| crystal | space group | system | functional | remark | result |
|---|---|---|---|---|---|
| cubic cerium(III) nitride | Fm-3m, no. 225 | at a temperature of 600 K | r2SCAN | - | size of cubic forces relative to harmonic forces in per cent for classical thermal motion 19; four-phonon scattering as a percentage of all scattering of heat-carrying phonons 10; tunnelling contribution as a percentage of thermal conductivity 2 |
| rhombohedral CdF6Pd | R-3, no. 148 | conduction-band electrons | HSE06 + spin-orbit coupling | - | thermopower S with 1e+18 carriers/cm³ at 600 K -806 uV/K; thermopower S with 1e+19 carriers/cm³ at 600 K -607 uV/K; thermopower S with 1e+20 carriers/cm³ at 600 K -409 uV/K; thermopower S with 1e+21 carriers/cm³ at 600 K -213 uV/K |
| rhombohedral P2Se6Te | R3, no. 146 | - | r2SCAN + spin-orbit coupling | The undoped crystal's own electrons and holes change the coefficient by 10 μV/K or more up to 10¹⁸ per cm³ at 900 K, and the second set's often at heavier doping and lower temperature too. Those values hang on the gap, and on giving electrons and holes the same relaxation time. r2SCAN usually makes a gap too narrow. HSE06 gives these bands a gap of 1.58 eV | intrinsic carrier density at 600 K 1.6e+15 per cm³; intrinsic carrier density at 900 K 2.1e+17 per cm³ |
| trigonal F6InMoSr | P-31c, no. 163 | - | r2SCAN+U | has imaginary modes; without LO-TO splitting | highest Γ-point phonon frequency 489 cm^-1 |
| monoclinic P4Re3 | C2/m, no. 12 | - | r2SCAN | - | 1D u_rms(Re) at 298 K 0.047 angstrom; 1D u_rms(P) at 298 K 0.059 angstrom |
| AuNb(PO4)2 | C2/m | - | r2SCAN | - | percentage change in lattice constant a for a volume change of 1% 0.20; Δb/b (%) per 1% ΔV/V 0.04; % change in c per 1% change in cell volume 0.90 |
| trigonal AsBO5Pb | P3_1, no. 144 | - | r2SCAN | - | strongest IR peak position 797 cm^-1; maximum IR mode intensity 1013 km/mol; total infrared intensity 6637 km/mol; frequency of the highest polar LO mode 1128 cm^-1 |
| tetragonal MgMn5O8 | I-4m2, no. 119 | - | r2SCAN+U and HSE06 | - | strongest IR peak position 489 cm^-1; maximum IR mode intensity 4899 km/mol; total infrared intensity 9376 km/mol; frequency of the highest polar LO mode 728 cm^-1 |